Calculated properties

amorphous InGaZnO4 of low density (5.53 g/cm³), O atom (bonded to 3 In and 1 Zn; 2.83 Å from the defect) at interstitial H (charge -1; as H on metal; nearest metals In at 1.9 Å, In at 2.3 Å, Ga at 3.2 Å, In at 3.2 Å and In at 3.3 Å) by r2SCAN (remark: such values missed their lab check; a learned potential made the glass; usually not the lowest form at this charge) -> quadrupole coupling C_Q of ¹⁷O 1.85 MHz, field-gradient asymmetry η 0.51